Simulation summary

compound & symmetry & case & theory & substitutional energy [eV] \\
\hline
Ir$_3$Rh$_3$Ti$_2$ & P$\bar{6}$m2 & Ta$_{Ti}$ (site 2 of 2), 1 in 6 & r2SCAN+rVV10 & 0.10 \\